Computed values

Sc₂IrPd₃Si₄ [C222], silver at the palladium position (4-fold site), 1 in every 9 substituted by DFT (r2SCAN) => density of states within about 0.4 eV of the Fermi level 0.420 states/eV per atom
MAX-phase Ti₂GaC, lead at the titanium position, 1 in every 16 substituted by hybrid DFT (HSE06) => density of states within about 0.4 eV of the Fermi level 0.250 states/eV per atom
Y₃Si₂ [P4/mbm] by SCAN => density of states within about 0.4 eV of the Fermi level 0.749 states/eV per atom
Ti7C3N4 [R-3m] by HSE03 => density of states within about 0.4 eV of the Fermi level 0.264 states/eV per atom
WSi [P4/nmm] by OFR2 => density of states within about 0.4 eV of the Fermi level 0.284 states/eV per atom
Pt₅Ni₃ [P4/mmm], copper at the nickel position (site 2 of 2), dopant: Cu, 8.33% by DFT-PBEsol => density of states within about 0.4 eV of the Fermi level 1.415 states/eV per atom, spin polarisation near the Fermi level -28.87 %, net spin moment of the cell 13.14 μB, largest spin moment on one atom 0.790 μB
Ti₃Si [Cmcm] by WC => density of states within about 0.4 eV of the Fermi level 1.025 states/eV per atom
CaPdIn [P31m], lithium at the palladium position (next to 3 Ca and 6 In), 1 in every 9 substituted by hybrid DFT (HSE06) => density of states within about 0.4 eV of the Fermi level 0.399 states/eV per atom
Zr₅CoSb₃ [P6₃/mcm] by DFT (LDA) => density of states within about 0.4 eV of the Fermi level 0.738 states/eV per atom
Ta₆W₅Co [Immm] by DFT (r2SCAN) => density of states within about 0.4 eV of the Fermi level 0.604 states/eV per atom, shear modulus (Hill average) 102.6 GPa, Young's modulus (Hill average) 271.0 GPa, Poisson's ratio (Hill average) 0.321, longitudinal speed of sound in a polycrystal 4.727 km/s, transverse speed of sound in a polycrystal 2.427 km/s
Y₁₅TaIr₁₂Au₄ [I4mm] by hybrid DFT (HSE06) => density of states within about 0.4 eV of the Fermi level 0.444 states/eV per atom
Mg₂LaAg [F4̄3m], yttrium at the lanthanum position, 1 in every 8 substituted by hybrid DFT (HSE06) => density of states within about 0.4 eV of the Fermi level 0.521 states/eV per atom
RuO₂ [P4₂/mnm], phosphorus at the ruthenium position, dopant: P, 6.25% by SOGGA => density of states within about 0.4 eV of the Fermi level 0.618 states/eV per atom
Mg4Ag2Au4InHg [P2/m] by DFT (LDA) => density of states within about 0.4 eV of the Fermi level 0.258 states/eV per atom
MnFe₅PtPd [Amm2], gold at the palladium position, 1 in every 4 substituted by OFR2 => density of states within about 0.4 eV of the Fermi level 0.754 states/eV per atom, spin polarisation near the Fermi level -52.17 %, net spin moment of the cell 73.42 μB, largest spin moment on one atom 3.638 μB
WMo₃C₂ [P2], neutral interstitial molybdenum, 24-atom supercell by HSEsol => density of states within about 0.4 eV of the Fermi level 0.407 states/eV per atom
Ru₄Ir₄Co [I4/mmm], neutral cobalt on the ruthenium site, 27-atom supercell by DFT-PBEsol => density of states within about 0.4 eV of the Fermi level 1.024 states/eV per atom
CoS₂ [Pa3̄], neutral sulfur vacancy defect, 24-atom supercell by DFT (LDA) => density of states within about 0.4 eV of the Fermi level 0.542 states/eV per atom, spin polarisation near the Fermi level 26.00 %, net spin moment of the cell 6.167 μB, largest spin moment on one atom 1.049 μB
Mg₂Nb₁₆C₉ [Cm], dopants on mutually distant sites by DFT-PBEsol => density of states within about 0.4 eV of the Fermi level 0.544 states/eV per atom
Pt₃Cu₂Al₁₀ [C2/m], neutral interstitial aluminum, 45-atom supercell by DFT (r2SCAN) => density of states within about 0.4 eV of the Fermi level 0.315 states/eV per atom
ZrNiAl [P6̄2m] by DFT-PBEsol => density of states within about 0.4 eV of the Fermi level 0.581 states/eV per atom
Ca₂Zn₄GeSi₃ [P4̄m2] by HISS => density of states within about 0.4 eV of the Fermi level 0.139 states/eV per atom
YPd₃Au₄ [C2/m] by HISS => density of states within about 0.4 eV of the Fermi level 0.336 states/eV per atom
La₂Pd₃AuAs₄ [P4̄m2], neutral palladium vacancy defect (5-fold site), 30-atom supercell by MS0 => density of states within about 0.4 eV of the Fermi level 0.379 states/eV per atom